## Cl_Si substitutional defect at the coincidence-site interface of tetragonal-phase WSi2(110) and Ti-terminated TiN(111), solute coverage 1 atom per 0.71 nm², 4:9 coincidence cell, 0.2° rotation, TiN strained 1.2% and 0.4%
PBEsol results
remark: not checked against measurements; an idealized interface, with no sites tried inside the TiN
segregation energy from a substitutional site in bulk WSi2 (negative if bound) (most stable site): -1.61 eV

## Cl substituting for W at the coincidence interface of tetragonal WSi2(110) with Si-terminated 3C-SiC(111), solute coverage 1 atom per 0.71 nm², 4:9 coincidence cell, 0.2° rotation, SiC strained -1.7% and -2.5%
PBEsol results
remark: not checked against measurements; an idealized interface, with no sites tried inside the SiC; the solute relaxes over 1 Å off that site
segregation energy from a substitutional site in bulk WSi2 (negative if bound) (most stable site): -3.37 eV

## boron substituted for silicon at the (114)[1-10] symmetrical tilt grain boundary in C11b-structured WSi2, substituting for Si on the boundary plane, one solute atom per 0.82 nm²
r2SCAN results
remark: not checked against measurements; the solute relaxes over 1 Å off that site
segregation energy from a substitutional site in bulk WSi2 (negative if bound): -1.08 eV